First-principles data

Task: estimate the ωB97M-V//r2SCAN+rVV10 with a CCSD(T) cluster correction result for the etch step (*Si)SiH(OH)2 → *SiH + Si(OH)2(g) (Si(OH)2 leaving) on Si(111), with one H on each top Si atom (1.15 nm² cell) (remark: r2SCAN+rVV10 missed its lab check on barriers).
Answer: energy barrier 2.32 eV and reverse activation energy from the adsorbed products 0.89 eV

Q: What does r2SCAN+rVV10 give for the reaction O-H* + MoF6 → O-MoF5* + HF on beta-Si3N4 (0001) with 6.0 OH and 6.0 NH groups per nm² (in-plane cell area 1.50 nm²) (remark: this method missed its lab check on barriers; includes a surface proton's move; the slab has a lower form)?
A: The ΔE‡ (from the adsorbed state) is 1.12 eV.

Task: estimate the ωB97M-V//r2SCAN+rVV10 result for the reaction O-H* + O-Ru(C5H5)* → (O)2Ru* + CpH (later ligand exchange; following O-H* + RuCp2 → O-Ru(C5H5)* + CpH; the grafted Ru is bonded to one O and one OH of the surface) on amorphous SiO2 with 4.1 OH per nm² (1.45 nm² cell) (remark: r2SCAN+rVV10 missed its lab check on barriers; a spin crossing wasn't calculated; may be largely strain; one patch of a glass that a learned potential made).
Answer: activation energy E_a 1.36 eV, reverse activation energy from the adsorbed products 0.32 eV and ΔE‡_overall, largest rise from any state to a subsequent one, desorption step included 3.72 eV

Task: estimate the HSE06-D3(BJ)//r2SCAN+rVV10 result for the reaction GeH3* → GeH2* + H* (decomposition of an adsorbed fragment; the group's H moves to a surface Si atom that is two bonds from its site, and its Ge atom bonds to a surface Si atom that is three or more bonds from its site) at the two atoms of one dimer (Si-GeH3 and Si-H) on otherwise clean Si(001)-2×1, with one Ge atom just under the site (2.36 nm² cell) (remark: r2SCAN+rVV10 missed its lab check on barriers; a lower path may exist; other bonds change too; the saddle covers only part of the step; the saddle may be that of another motion).
Answer: activation energy E_a 1.19 eV

Task: estimate the RPBE//r2SCAN+rVV10 result for the etch step (*Br)2(*O)3AlBr → the surface without it + AlBr3(g) (AlBr3 leaving; once the site has reacted with 3 HBr) on α-Al2O3 (0001) surface without adsorbates (A_cell = 1.37 nm²) (remark: not checked against measurements; the products lie above the transition state; the saddle covers only part of the step).
Answer: reaction barrier 2.25 eV

Q: What does r2SCAN+rVV10 give for the etch step (*C)2SiH2 + H(g) → (*C)SiH3 + *C• (H• breaking the Si-C back bond, from the Si side; once the site has reacted with 1 H2) on hydrogen-terminated 4H-SiC(0001) with one Si-H bond per top-layer Si atom (A_cell = 0.98 nm²) (remark: this method missed its lab check on barriers; a lower path may exist; on the hexagonally stacked one of this polytype's two terraces; semilocal DFT tends to lower or remove radicals' barriers)?
A: The intrinsic activation barrier (referenced to the adsorbed reactants) is 0.10 eV, the ΔE_TS vs. isolated reactants is 0.02 eV and the effective barrier (largest energy rise from an earlier to a later state along the pathway) is 0.10 eV.